crystal	symmetry	case	theory	remark	result
near-interface O vacancy in HfO2/Ge(001)	-	2.4 Å into the amorphous HfO2 from interface 1, the upper (001) face of Ge against HfO2, total charge +1, reaction: H in the O vacancy → the vacancy + H on a nearby anion	HISS	one path at one site in one model; the vacancy has moved by the end; more than one step, with one saddle converged; a lower spin state wasn't relaxed; not checked against measurements	energy of the transition state relative to the final state 3.26 eV
layered hexagonal (held flat) AlN with Zn on 4.17% of the cation sites and Sn on 4.17% of the cation sites	-	stress-free, one quasi-random Al44Zn2Sn2N48 cell	r2SCAN+rVV10	not checked against measurements	energy difference from the wurtzite phase, E − E_wurtzite 246.9 meV per formula unit
Y at an W site in a-W39Si23N38	-	averaged over the different sites	PBEsol on r2SCAN geometries	not checked against measurements; a learned potential made the glass; some hops don't start from their lowest state; sites were chosen for an easy hop of the host's atom	migration energy for exchange with a neighbouring W vacancy 1.26 eV
Zr(CH3)2Cp2 adsorbed on Si-terminated ZrSi2(021) (axes c < a < b)	-	-	RPBE//rev-vdW-DF2	the same calculation in rev-vdW-DF2 missed its lab check	E_ad (negative = bound) 0.08 eV; formation energy relative to Zr(s), CH4(g) and H2(g) 12.68 eV
reaction Ni(dmap)2* → Ni(CH3N(CH3)CH2C(CH3)O)(dmap)* + H* on Al/Ni-terminated NiAl(110) precovered with 21.9 Ni per nm²	-	1.64 nm² cell, dmap: 1-dimethylamino-2-propoxide	r2SCAN+rVV10//rev-vdW-DF2	the same calculation in rev-vdW-DF2 missed its lab check on clean surfaces' barriers; may include the slab's own magnetism; the clean surface was searched harder than the layer; it binds differently on the clean surface	change in transition-state energy from the clean surface, with both energies relative to the gas -1.38 eV
monoclinic ZrO2	P21/c	N on O's site next to Si on Zr's site, charge +2, spin 1/2, on the O site with 3 Zr at a mean 2.09 Å, about C1 symmetry, nucleus: Zr with 7 O at 2.04 to 2.33 Å, 4.4 Å from the atom with the most spin	PBEsol on HSE06 geometries	the isotropic part lacks core polarization	b(⁹¹Zr) (axial hf coupling, A∥ = a + 2b) -0.94 MHz
β-Si3N4(0001) terminated with 6.0 NH2 and 6.0 NH groups per nm²	-	reaction N-AlMe(NH2)* + NH3 → N-Al(NH2)2* + CH4 (co-reactant's ligand exchange; following N-H* + AlMe3 → N-AlMe2* + CH4 and then N-AlMe2* + NH3 → N-AlMe(NH2)* + CH4; the grafted Al is bonded to one N and two NH2 of the surface), simulation box cross-sectional area: 1.50 nm2	RPBE//r2SCAN+rVV10	not checked against measurements	reactant adsorption energy (negative if bound) -0.13 eV; energy of the separated products relative to the separated reactants -0.87 eV; E(adsorbed products before desorption) − E(separated reactants) -0.78 eV; desorption energy E_des of the gaseous product -0.09 eV
the reactant complex of the gas-phase ligand exchange IrF6 + Al(N(CH3)2)3 → Ir(N(CH3)2)F5 + Al(N(CH3)2)2F	-	quartet	r2SCAN-D4//ωB97X-D3(BJ)	not checked against measurements; spin-contaminated; strong spin-orbit coupling is left out	enthalpy relative to the separated reactants at 298 K -325.9 kJ/mol
shorted capacitor of tetragonal (P42/nmc) ZrO2 (100) between O-ended IrO2(100) electrodes	-	8 cation planes thick, clamped to the polar phase's lattice, pseudocubic indices, fourfold axis in the plane along the polar phase's long axis, rutile IrO2 strained to fit the film, single domain, at the wider of its two interfaces	r2SCAN+rVV10	not checked against measurements; the film reconstructed here	height of the first electrode layer above the film's outermost cations 1.67 Å; rumpling of the electrode's first atomic plane 0.31 Å; electrode Bader charge (half nearest the interface) -1.28 e/nm²; mean QTAIM charge of the outermost O atoms in the film -1.13 e; greatest out-of-plane protrusion of the film's O atoms past its interfacial cation layer 1.14 Å
rutile GeO2	P42/mnm	Al on Ge's site next to Ga on Ge's site, charge -1, spin 1/2, about Cs symmetry, nucleus: Al with 6 O at 1.84 to 1.98 Å, part of the defect, 1.98 Å from the atom with the most spin	PBEsol on HSE06 geometries	the isotropic part lacks core polarization	²⁷Al isotropic hyperfine coupling constant -10.5 MHz; b(²⁷Al) = (A_∥ − A_iso)/2 0.40 MHz
Ga DB backed by three N atoms near the interface of SiO2 with the polar faces of GaN	-	0.7 Å into the GaN from interface 1, the Ga face, (0001), of GaN against SiO2, total charge 0, reaction: among the atoms of Ga-H + H′2, a step that breaks Ga-O, Ga-H and H-H and forms Ga-H and H-H	HISS	one path at one site in one model; the products have a lower arrangement; not checked against measurements	reaction energy, ΔE 0.52 eV
(100) LiF	-	ligand transfer F* + SiCl2(CH3)2 → Cl* + SiFCl(CH3)2, which hands Cl to a top Li atom (originally bonded to 5 F), periodic surface cell, 1.18 nm² in area	r2SCAN+rVV10	not checked against measurements	adsorption energy before reaction (negative if bound) -0.40 eV; energy of reaction from the isolated reactants to the adsorbed products, without desorption 0.40 eV; ΔE_rxn (separated reactants → separated products, lowest-energy surface configuration found) -0.18 eV
amorphous In-Ga-Zn oxide (In:Ga:Zn = 1:1:4)	-	O atom (neighbours Ga at 1.87 Å (which has 5 O), Zn at 2.02 Å (4 O), Ga at 2.10 Å (5 O), In at 2.25 Å (5 O)), defect-free, quenched sample 6	r2SCAN ΔSCF	not checked against measurements; a learned potential made the glass	O 1s core-level binding energy shift relative to the O average in the defect-free film -0.14 eV
N substituting for Si close to the interface of SiO2 with the polar 4H-SiC surfaces	-	SiC side of interface 2 between C-face 4H-SiC(000-1) and SiO2, depth 0.6 Å, site with bonds to 4 C	HSE	one site in one model; includes a wider rearrangement of the stack; this method missed its lab check; includes rebonding	E_opt(0 → -1) above E_V of 4H-SiC 3.62 eV; E_rel (q: 0 → -1, after the vertical transition) 1.06 eV; E_opt(-1 → 0) above E_V of 4H-SiC 0.67 eV; E_rel (q: -1 → 0, after the vertical transition) 1.89 eV; ΔQ = (Σ m_i ΔR_i²)^½ between charge states 0 and -1 17.6 amu^½ Å
amorphous InGaZnO4 (cooled at 3 K/ps)	-	Zn atom (bonded to 5 O; 2.54 Å from the defect) at interstitial H (charge +1; as a hydroxyl; nearest metals Ga at 2.2 Å, Zn at 2.4 Å, Zn at 2.4 Å, Zn at 2.5 Å and In at 2.7 Å)	LAK on r2SCAN geometries	such values missed their lab check; a learned potential made the glass	electric quadrupole interaction constant C_Q(⁶⁷Zn) -11.1 MHz
ZrN	Fm-3m	randomly placed B atoms on N sites, 2.9 per 100 lattice sites, or 6% of the N sites	r2SCAN on PBEsol geometries	-	g(E_F), electronic density of states per atom at the Fermi level 0.33 states/(eV atom)